Formula  Space group  System  Functional  Largest displacement of a host atom [Å]
Si$_2$CGe  Cm  neutral vacant silicon site (Va$_\text{Si}$) (site 1 of 6), calculated in a cell of 36 atoms  PBEsol  1.005